Computed values

tetragonal AgGaGeTe4 (space group I-4); HSE06; calculated minimum direct energy gap 1.58 eV; calculated energy gap including spin-orbit interaction 0.87 eV
tetragonal CMn3Nb3 (space group I4_1md), (100)-oriented surface; r²SCAN; surface energy 2.55 J/m²
tetragonal CuHfPd2 (space group I4/mmm); r²SCAN; magnetization M 0.00 Bohr magnetons per atom
tetragonal O3PbV (space group P4mm); derived from the RPA on the spins' coupling (on r2SCAN+U's orbitals); RPA stabilization energy of the lowest antiferro- or ferrimagnetic order over FM 17 meV per magnetic atom
trigonal GaO3Si (space group P-31m); r²SCAN; ρ 4.22 g/cm³; energy above the lowest-energy combination of other phases 234 meV/atom; cohesive energy (E_coh) 5.49 eV per atom
Y4Zr3O12 (space group P-1); r²SCAN; calculated minimum direct energy gap 4.86 eV
Sc3Si5 (space group P-62m); r2SCAN+rVV10; atomic volume 16.6 Å³/atom
hexagonal Co2CuGe2 (space group P-6m2); r²SCAN; maximum atomic magnetic moment μ_max 1.41 μB; magnetic polarization J 0.00 T; absolute value of the spin polarization at E_F 0.00 %; energy of the lowest non-ferromagnetic order relative to the ferromagnetic state -22.5 meV per magnetic atom
TiRuO4 (space group Cmmm); r²SCAN; formation enthalpy -2.20 eV per atom
rhombohedral CeK2O12Te3 (space group R-3m); r²SCAN; magnetization M 0.00 Bohr magnetons per atom
Ca3Si2P4 (space group P21/c); r²SCAN; shear modulus G 45 GPa; modulus of elasticity in tension 109 GPa
Y3GaO6 (space group Cmc21); r²SCAN; shear modulus G 68 GPa; modulus of elasticity in tension 178 GPa
orthorhombic CsRbSe3 (space group Cmc2_1); r2SCAN+rVV10; formation enthalpy -0.99 eV per atom
monoclinic Br9Cs2Ta3 (space group C2/m); r²SCAN; magnetization M 0.00 Bohr magnetons per atom
InSiS3 (space group P-31m), (0001) surface; r²SCAN; ionization potential (IP) 6.56 eV
rhombohedral Ba2IP (space group R-3m), (10-17)-oriented surface; r²SCAN; surface energy 0.35 J/m²
orthorhombic AlHfMn (space group Imma); r²SCAN; ρ 8.66 g/cm³; energy above the lowest-energy combination of other phases 1 meV/atom; cohesive energy (E_coh) 4.81 eV per atom; DOS at E_F 0.72 per eV per atom
trigonal Ge2Na2O7Pb2 (space group P-3); derived from r2SCAN and from the RPA on formation and cohesion (on r2SCAN's orbitals); shift in formation energy E_f on going from DFT to RPA -0.041 eV per atom
orthorhombic CaMgP2Sr (space group Cmc2_1); diffusion Monte Carlo on cohesion (with LDA's fixed nodes, against r2SCAN+rVV10); cohesive energy correction ΔE_coh from diffusion quantum Monte Carlo -0.29 eV per atom
tetragonal PV3 (space group P4_2/n), (110)-oriented surface; r²SCAN; surface energy 2.18 J/m²
orthorhombic CoNbO8Sr4 (space group Cmmm), (010)-oriented surface, no spin; r²SCAN; ionization potential (IP) 3.05 eV
cubic Br8K6Sr (space group Fm-3m); r²SCAN; formation enthalpy -2.07 eV per atom
hexagonal BaN2Th (space group P6_3/mmc), (11-20)-oriented surface; r²SCAN; surface energy 0.85 J/m²
rhombohedral N2V3 (space group R-3c), (11-23)-oriented surface; r²SCAN; WF 4.29 eV